Calculated properties

1. Rb6OI2 (Fm-3m): r²SCAN+rVV10 ρ_calc 3.18 g/cm3, E_coh per atom 2.26 eV/atom
2. SrMgF4 (Cmc21): HSE06 calculated bandgap 9.02 eV